Q: What does ωB97M-V/SMD//B3LYP-D4 give for the fourth first-order saddle point for rupture of the In-As bond of the In(OH)2(H2O)-AsH2 cluster (a model of InAs) by HF2⁻ in aqueous solution (3 further explicit waters, etchant at 1 mol/L, a path on which the metal first binds the new group; at this point: In-As breaks) (remark: the vibrations don't confirm a saddle)?
A: The In–As(leaving group) Wiberg bond index is 0.22 and the IAO charge q(As) of the leaving atom is 0.18 e.